Simulation summary

Q: What does r2SCAN molecular dynamics give for the N knock-on in BN (F4̄3m) (E_recoil = 32.6 eV, single run, T = 0 K, N = 184 atoms, CN = 4 (B), PKA direction [-0.08 -1 -0.75], 33° off the PKA→B bond vector, impact parameter b = 0.4 Å to N 2.5 Å ahead)?
A: The distance of the struck atom from its site (at 2.66 fs) is 0.54 Å, the distance of the struck atom from its site (at 3.75 fs) is 0.74 Å, the distance of the struck atom from its site (at 5.54 fs) is 1.00 Å, the distance of the struck atom from its site (at 7.7 fs) is 1.27 Å, the distance of the struck atom from its site (at 12.05 fs) is 1.70 Å and the distance of the struck atom from its site (at 18.26 fs) is 2.11 Å.

Q: What does optB88-vdW//rev-vdW-DF2 give for the reaction N2H4* → 2 NH2* on Ru(0001) precovered with 1.9 chd per nm² (1.59 nm² cell, chd: 1,3-cyclohexadiene) (remark: the same calculation in rev-vdW-DF2 missed its lab check on clean surfaces' barriers; any barrier to entering the layer is left out)?
A: The energy of the transition state relative to the gas-phase reactant is -1.08 eV.

Q: What does r2SCAN+rVV10 on rescaled rev-vdW-DF2 geometries give for a subsurface C interstitial at the Rh(211) stepped surface (1.4 C atoms/nm², lowest-energy site 2.15–4.3 Å below the surface) (remark: the same calculation in rev-vdW-DF2 missed its lab check on pure metals; the slab may have a lower magnetic state)?
A: The absorption energy (C taken from gaseous CH4 minus 2 H2, negative if exothermic) is 2.24 eV and the energy relative to C on the surface is 1.23 eV.

Q: What does r2SCAN give for an O atom (bonded to 1 Ga and 2 Zn; 3.93 Å from the defect) at interstitial H (charge -1; as H on metal; nearest metals Ga at 1.5 Å, Ga at 2.6 Å, Zn at 2.9 Å, Zn at 3.0 Å and Ga at 3.1 Å) in amorphous Ga-Zn oxide (Ga:Zn = 1:2) (remark: such values missed their lab check; a learned potential made the glass; usually not the lowest form at this charge; includes a lasting rearrangement of the glass)?
A: The quadrupole coupling C_Q of ¹⁷O is 5.25 MHz and the field-gradient asymmetry η is 0.37.

Task: estimate the optB88-vdW//rev-vdW-DF2 result for N₂* on Cl-precovered Ir(111), 7.8 Cl nm⁻² (surface cell area 1.03 nm²) (remark: the same calculation in rev-vdW-DF2 missed its lab check on clean surfaces; the layer rearranges into a higher form than its reference, and a lower one may exist; the search may have missed a lower arrangement of the layer).
Answer: adsorption energy (negative if bound) -0.28 eV and change in adsorption energy from the clean surface (positive if weaker) 0.32 eV

Q: What does transition-state theory on r2SCAN+rVV10 give for the reaction Ga(C2H5)3(g) → Ga(C2H5)2* + C2H5* (dissociative adsorption; Ga(C2H5)2 goes to the N atom and C2H5 to the Al atom) at two top atoms that face each other across a trough (bare Al and bare N) on clean AlN(10-10) (1.23 nm² cell) (remark: this method missed its lab check on barriers; a higher saddle may lie on the way)?
A: The log10 of the rate constant of crossing the barrier in s⁻¹ (from the adsorbed state, 1100 °C) is 11.2, the log10 of the rate constant of crossing the barrier in s⁻¹ (from the adsorbed state, 1350 °C) is 11.5 and the log10 of the rate constant of crossing the barrier in s⁻¹ (from the adsorbed state, 1600 °C) is 11.7.

Q: What does RPBE//rev-vdW-DF2 give for the bond-breaking step that turns adsorbed HCO into adsorbed CO plus hydrogen adatom on Hf/N-terminated HfN(100) (remark: no saddle was found on the path)?
A: The energy of the proposed path's top above the adsorbed reactant is 0.64 eV.

Q: What does r2SCAN+rVV10 give for a Cl atom (in C2H6ClSi; bonded to Si) of reacted SiMe2Cl2 (split into C2H6ClSi (on O) and Cl (on Al)) on bare (0001) surface of α-Al₂O₃ (at a coverage of 0.73/nm²) (remark: other products may be lower)?
A: The bond length Cl-Si is 2.09 Å and the height above the adsorbate-free surface's top heavy atom is 2.6 Å.

Q: What does transition-state theory on r2SCAN+rVV10 give for a single Au atom adsorbed on Mo(110) at a biaxial strain of −3% (remark: not checked against measurements)?
A: The rate per path of hopping in the easiest direction (25 °C) is 4e+07 s⁻¹, the rate per path of hopping in the easiest direction (100 °C) is 2.6e+08 s⁻¹, the rate per path of hopping in the easiest direction (250 °C) is 2.2e+09 s⁻¹ and the rate per path of hopping in the easiest direction (400 °C) is 7.3e+09 s⁻¹.

Task: estimate the result of a mean-field microkinetic model on r2SCAN+rVV10//rev-vdW-DF2 (worse than guessing on published processes) for thermal ALD of Cu on Cu(111) from Cu(hfac)(cod), then HI, then H2 (doses: 10 Pa for 2 s then 100 Pa for 10 s then 100 Pa for 10 s, with 5 s purges, cod: 1,5-cyclooctadiene, hfac: hexafluoroacetylacetonate) (remark: this model missed its lab check; the precursor already loosens a ligand as it lands; the model has no sink for the precursor's carbon, so any that stays limits growth; self-limited growth, with solid C favoured; growth that counts as self-limited may still rise with the dose).
Answer: net Cu growth per cycle (300 °C) 1.8 atoms/nm²

Q: What does r2SCAN give for a Ga atom (bonded to 5 O; 2.87 Å from the defect) at an O vacancy holding one H (charge +1; as H on metal; the missing O was bonded to 3 Ga; nearest metals Ga at 1.7 Å, Ga at 1.9 Å, Ga at 2.8 Å, Ga at 2.9 Å and Ga at 3.2 Å) in a-Ga₂O₃ (remark: not checked against measurements; a learned potential made the glass; without the cell's charged background, about 0.2 eV higher per unit of positive charge; with the core hole its sign may differ)?
A: The initial-state Ga 1s binding-energy shift (relative to its element's mean in the defect-free film) is -0.14 eV and the initial-state Ga 1s binding-energy shift (relative to the same atom without the defect) is -0.01 eV.

Task: estimate the dielectric-dependent range-separated hybrid r2SCAN result for Zr on W's site in free-standing monolayer 2H-WTe2 (remark: a charge is only barely stable; such values missed their lab check).
Answer: transition level above valence band (+1/0) 0.12 eV, transition level below conduction band (+1/0) 1.78 eV and transition level relative to the vacuum level (+1/0) -5.08 eV

Q: What does rev-vdW-DF2 give for the band of the bend of OH bonded to Ga (2 modes per cell) at the reacting site before the step O-H* + O-SiH2(NHtBu)* → (O)2SiH2* + tBuNH2 (earlier: SiH2(NHtBu)2 binds at O-H and loses NHtBu as tBuNH2) on amorphous InGaZnO4 with 6.9 OH per nm² (1.2 nm² cell) (remark: such values missed their lab check in r2SCAN+rVV10; one small patch, and a learned potential made the glass)?
A: The harmonic wavenumber (intensity-weighted mean) is 812 cm-1.

Q: What does r2SCAN give for a Si dangling bond (backed by three O) near the interface of SiO2 on Si(110) (4.3 Å into the amorphous SiO2 from interface 2, total charge 0, reaction: Si• + HCl → Si-Cl + H) (remark: one path at one site in one model; not checked against measurements)?
A: The reaction energy from separated reactants to separated products is -0.22 eV.

Task: estimate the r2SCAN+rVV10 result for a single Cu atom adsorbed at the B step edge (triangular microfacet) of Zn(0001) (remark: this method missed its lab check on metal adatoms; one such structure, met by chance).
Answer: adsorption energy from the free atom, once it has entered or rearranged the surface -3.550 eV

Task: estimate the RPBE//rev-vdW-DF2 result for Al(CH3CH(CH2)CH3)3 adsorbed on Al/Cu-terminated θ-CuAl2(101) (remark: the same calculation in rev-vdW-DF2 missed its lab check; some starts fell apart, so it may be short-lived).
Answer: adsorption energy (negative if bound) 0.48 eV and formation energy (against Al(s), CH4(g) and H2(g)) 10.13 eV

Q: What does r2SCAN give for an O atom (bonded to 2 In and 2 Zn; to 1 In and 2 Zn without the defect; 2.86 Å from the defect) at interstitial H (charge -1; as H on metal; nearest metals In at 1.8 Å, In at 1.9 Å, Zn at 2.9 Å, Zn at 3.0 Å and Zn at 3.2 Å) in amorphous InZnO_x (In/Zn = 1/1) (remark: not checked against measurements; a learned potential made the glass; usually not the lowest form at this charge; without the cell's charged background, about 0.2 eV higher per unit of positive charge; with the core hole its sign may differ)?
A: The initial-state O 1s binding-energy shift (relative to its element's mean in the defect-free film) is -0.03 eV and the initial-state O 1s binding-energy shift (relative to the same atom without the defect) is -0.11 eV.

Q: What does B3LYP-D4/C-PCM give for the third intermediate in the aqueous cleavage of the Si-N bond of Si(OH)3-N(CH3)SiH3 (a cluster model of SiCN) by F⁻ (3 further explicit waters, etchant at 1 mol/L, associative path; at this point: adduct)?
A: The Si-N distance (bond to the leaving group) is 2.082 Å, the Si-F distance (new bond) is 1.725 Å and the angle between the new bond and the bond to the leaving group is 175 degrees.

Q: What does LAK + defect scattering theory give for one extra P atom in RhSi (Pnma) (on a Si site, having kicked out the Si atom) (remark: not checked against measurements; only the initial slope, as a whole at.% may add far less; less reliable, as a host atom has left its site; may depend on the cell's size; probably only metastable against splitting into two defects; may not be converged with the cell's size)?
A: The residual resistivity in the dilute limit (averaged over directions) is 225 μΩ cm per at.%.

Q: What does G0W0@ωB97X-D3(BJ)//ωB97X-D3(BJ) give for gaseous GaCl(NEtMe) (name: chloro(ethylmethylamido)gallium) (remark: not checked against measurements)?
A: The binding energy of occupied level 19 (counted from the highest, with levels of like energy grouped) is 24.4 eV, the binding energy of occupied level 20 (counted from the highest, with levels of like energy grouped) is 26.4 eV, the binding energy of occupied level 21 (counted from the highest, with levels of like energy grouped) is 26.5 eV and the binding energy of occupied level 22 (counted from the highest, with levels of like energy grouped) is 27.8 eV.

Task: estimate the r2SCAN+rVV10 result for the band of the umbrella of SiH3 bonded to Si (one mode per cell) at the reacting site after the step Si2H6(g) → Si2H5* + H* (at the two atoms of one dimer (bare Si and bare Si)) on otherwise H-covered Si(001)-2×1 (2.4 nm² cell) (remark: not checked against measurements; the product may have lower forms).
Answer: infrared intensity (per cell, field normal to the surface) 7.0 km/mol

Task: estimate the r2SCAN+rVV10//rev-vdW-DF2 result for the reaction SiH2I2* → SiH2I* + I* on Ni-terminated δ-Ni2Si(100) (axes b < a < c) precovered with 5.7 Cl per nm² (1.05 nm² cell) (remark: the same calculation in rev-vdW-DF2 missed its lab check on clean surfaces' barriers).
Answer: reverse activation barrier from the separately adsorbed products 1.65 eV, energy of the transition state relative to the gas-phase reactant -1.43 eV and energy of the transition state less that on the clean surface, both relative to the gas 1.08 eV

Task: estimate the r2SCAN+rVV10 result for a top Mn atom (originally bonded to 5 Cl) carrying 1 CF3COO (the surface has 1 Cl fewer) on MnCl₂ (101̄4) surface (1.58 nm² surface cell).
Answer: Bader charge of the Mn atom 1.45 e, total Bader charge of the ligands -0.84 e, outward displacement of the Mn atom 0.24 Å, length of the Mn atom's shortest bond to the surface 2.37 Å and number of the Mn atom's remaining bonds to the surface 4

Task: estimate the r2SCAN+rVV10 result for NO adsorbed on aminated monoclinic HfO2(001), with 3.8 bridging NH2 and 3.8 bridging OH per nm² (coverage 0.95 per nm², intact) (remark: the surface is metastable, as it has a lower form).
Answer: deformation energy of the surface 0.04 eV, deformation energy of the adsorbate 0.00 eV, interaction energy of the deformed adsorbate and surface -0.50 eV, nonlocal dispersion term of the adsorption energy -0.15 eV, zero-point energy change on adsorption 0.04 eV and highest harmonic wavenumber of the adsorbate 1914 cm-1

Task: estimate the r2SCAN+rVV10 result for the band of the Si-O stretch of OH bonded to Hf and Si (one mode per cell) at the reacting site after the step O-H* + O-Hf(OMe)3* → (O)2Hf(OMe)2* + MeOH (earlier: Hf(OMe)4 monomer binds at O-H and loses OMe as MeOH) on amorphous SiO₂ with a surface OH density of 4.1 nm⁻² (cell area 1.5 nm²) (remark: not checked against measurements; one small patch, and a learned potential made the glass; the product may have lower forms).
Answer: infrared intensity (per cell, field normal to the surface) 37 km/mol

Q: What does rev-vdW-DF2//r2SCAN+rVV10 give for EtSH adsorbed on bare GaP(110) (coverage 0.80 per nm², intact) (remark: the same calculation in r2SCAN+rVV10 missed its lab check)?
A: The adsorption energy (negative if bound) is -1.01 eV.

Q: What does TASK give for a regular Ge-Ge bond with added 2 H near the interface of GeO2 on Ge(001) (1.1 Å into the Ge from interface 1) (remark: one site in one model; shallow levels aren't counted)?
A: The stable charge across the gap of Ge is 0.00 e.

Task: estimate the DD-RSH-CAM result for Se on P's site in Ga3AlP4 (P-43m) (an ordered alloy) (remark: a further charge may be stable; this method missed its lab check).
Answer: highest stable charge 1 e and lowest stable charge 0.00 e

Task: estimate the harmonic transition-state theory on RPBE//rev-vdW-DF2 result for the reaction Pt(CH₂CHCH₂)₂* + O* → Pt(CH₂CHCH₂)(CH₂CCH₂)* + OH* on the Pt(111) surface.
Answer: log10 of the forward rate constant in s⁻¹ (200 °C, per site at unit coverages) 1.5, log10 of the forward rate constant in s⁻¹ (300 °C, per site at unit coverages) 3.7, log10 of the forward rate constant in s⁻¹ (400 °C, per site at unit coverages) 5.2 and log10 of the backward rate constant in s⁻¹ (300 °C, per site at unit coverages) 2.9

Q: What does r2SCAN give for an intact Si–Si bond near the interface between SiO₂ and relaxed Si₀.₂₅Ge₀.₇₅(001) (0.7 Å into the Si0.25Ge0.75 from interface 2, total charge 0, reaction: Si-Si + NH3 → Si-NH2 + H-Si) (remark: one path at one site in one model; an end point may not be fully relaxed; the path dips below its start; not checked against measurements)?
A: The forward barrier is 1.85 eV and the reaction energy (final less initial state) is -0.26 eV.

Task: estimate the r2SCAN result for an O atom (bonded to 2 In and 1 Ga at 1.82 to 2.30 Å) in amorphous In-Ga oxide (In:Ga = 3:1) (defect-free, quenched sample 8) (remark: such values missed their lab check; a learned potential made the glass).
Answer: quadrupole coupling C_Q of ¹⁷O 4.72 MHz and field-gradient asymmetry η 0.44

Task: estimate the LAK on r2SCAN geometries result for an H atom (of a hydroxyl; nearest O at 0.969 and 2.35 Å; its O has In at 2.19 Å (which has 5 O), In at 2.19 Å (6 O), In at 2.25 Å (5 O)) at interstitial H (charge +1; as a hydroxyl; nearest metals In at 2.5 Å, In at 2.6 Å, In at 2.7 Å, Ga at 2.7 Å and Zn at 3.0 Å) in non-crystalline In–Ga–Zn oxide with [In]:[Ga]:[Zn] = 5:1:6 (remark: such values missed their lab check, which had only other elements; a learned potential made the glass).
Answer: quadrupole coupling C_Q of ²H 0.292 MHz and field-gradient asymmetry η 0.03